{"compound": "Ni₂Zr₆ON", "space_group": "C2/m", "method": "DFT-LDA", "remark": "doubtful: it includes the strain energy of another functional's geometry", "energy of mixing from Zr3NiO and Zr3NiN in the Cmcm structure [meV/atom]": -5.239}